DFT results

Crystal	Space group	Case	Functional	Remark	Calculated electronic band gap [eV]
AlInAs2	P3m1	-	GW (G0W0@r2SCAN)	-	1.51
TiZrHf4S2Se10	P1	+1% biaxial strain in the (001) plane	rev-vdW-DF2	doubtful: the cells may differ in a second way, such as a distortion that only some of them made, so their differences needn't come from the stated change	0.21
Mn3MgTe4	P-43m	-	BLYP	not the ground state; doubtful: the gap is so narrow that the bands may be crossed or inverted	0.09
SnIn2AgAu2	R3m	-3.6% biaxial strain in the (0001) plane	hybrid DFT (HSE06)	-	0.00
PdNa2Br6	R-3	on the lattice of Na2PdCl6	DFT (PBEsol)	-	0.80
Si5GeSn4	R3m	+1% biaxial strain in the (10-10) plane	hybrid DFT (HSE06)	doubtful	0.22
Ta2SrBaO6	P4/mmm	-	DFT (PBEsol)	-	0.00
C6H12AgN2O8	P-1	+2.4% biaxial strain in the (001) plane, other dimensions held	HSE06+D3(BJ)	-	0.00
Na2AgAuTe2	Ama2	-	HSE03	-	0.30
Ca2H3Br	P-3m1	+0.8% uniaxial strain along [0001]	DSH	-	3.22
WAl2O6	P-31m	-	PBEsol0	-	4.55
Pb5SrTe6	C2/m	+1.5% biaxial strain in the (001) plane	revPBE0	-	2.13